Simulation summary

DFT-r2SCAN gives Cs2La2Ti3O10 in I4/mmm a calculated density of 5.67 g/cm³, an energy above the lowest-energy combination of other phases of 3 meV atom⁻¹ and a crystal binding energy relative to isolated atoms of 6.32 eV per atom.
DFT-HSE06 predicts that NbReO6 in P-421m has a computed electronic band gap of 3.35 eV.
DFT-r2SCAN gives Y7Cu16Sc8GaTe32 in Cm a calculated density of 5.82 g/cm³, an energy above the lowest-energy combination of other phases of 47 meV atom⁻¹ and a crystal binding energy relative to isolated atoms of 4.02 eV per atom.
DFT-r2SCAN predicts that LiAgGa2O4 in Pc has a calculated density of 5.39 g/cm³, an energy above the lowest-energy combination of other phases of 72 meV atom⁻¹ and a crystal binding energy relative to isolated atoms of 4.43 eV per atom.
r2SCAN+rVV10 gives Zn3InAl5Se12 in C2 a calculated density of 4.55 g/cm³, an energy above the lowest-energy combination of other phases of 24 meV atom⁻¹ and a crystal binding energy relative to isolated atoms of 3.71 eV per atom.
DFT-r2SCAN gives the (001) surface of CsBaRu4As4 in P4/mmm a work function φ of 0.83 eV.
DFT-HSE06 gives SbO(PO4) in C2/c a HSE06 Fermi surface complexity factor for electrons of 1, a smallest principal electron effective mass (HSE06) of 0.52 m_0, a maximum eigenvalue of the electron effective mass tensor at the HSE06 level of 0.71 m_0, a minimum vertical separation between the two lowest conduction bands near the CBM (HSE06) of 2.58 eV, an assured N_v*K* for electrons (HSE06) of 1 and an assured electron density-of-states effective mass (HSE06) of 0.61 m_0.
optB86b-vdW gives BSCl in P-3m1 a volume per atom of 16.7 Å³/atom.